{"formula": "monoclinic Na2FePtO4(OH)", "sg": "C2/m, monoclinic", "xc": "r2SCAN+U", "formation enthalpy [eV atom⁻¹]": -1.42}